First-principles data

Compound	Case	Theory	Remark	Result
oxygen-vacancy–nitrogen complex near the interface of an amorphous Al2O3 film on amorphous InGa3Zn2O8	depth in a-InGa3Zn2O8 = 0.8 Å, relative to interface 2	HSE06 hybrid DFT	one site in one model; shallow levels aren't counted; the passivant doesn't stay bonded at the defect; includes a wider rearrangement of the stack; a more oxidized form may be more stable	equilibrium charge state for EF = E_VBM of a-InGa3Zn2O8 5 e
nitrogen on the oxygen site with added hydrogen near the interface of a-HfO2 on a-InGa3Zn2O8	depth in a-InGa3Zn2O8 = 2.3 Å, relative to interface 1	HSE06 hybrid DFT	one site in one model; shallow levels aren't counted; the passivant doesn't stay bonded at the defect; includes a wider rearrangement of the stack; a more oxidized form may be more stable; its depth differs with its charge	equilibrium charge state for EF = E_VBM of a-InGa3Zn2O8 6 e; stable defect charge for the Fermi level at the bottom of the conduction band of amorphous InGa3Zn2O8 0.00 e